DFT results

We ran EAM (force field) on the (10-11) surface of Ta2W2Mo in R-3m (11.3 Å film) and found that its surface energy is 2.93 J/m².
We ran PET-OMAD-S (machine-learned potential) on the (110) surface of WRhPt in I4mm (7.8 Å film) and found that its surface energy is 2.83 J/m².